First-principles data

crystal; symmetry; case; theory; result
L12 Pt3Ti; Pm-3m, cubic; In-for-Pt substitution (In(Pt)), dopant: In, 4.17%; r2SCAN+D3(BJ); density of states within about 0.4 eV of the Fermi level 0.871 states/eV per atom
VAl4O7; Cmcm; Nb substituting for V, 1 in 4; r2SCAN+D3(BJ); "net spin moment of the cell 6 μB; largest spin moment on one atom 2.408 μB"
(10-10)-oriented RuZn2Zr3 surface; P-3m1, trigonal; 4.0 Å thick film; HSE06; calculated band gap 0.0 eV
LaRhAgGa2; P4/nmm; (100) surface, 6.5 Å film; HSE06; calculated band gap 0.0 eV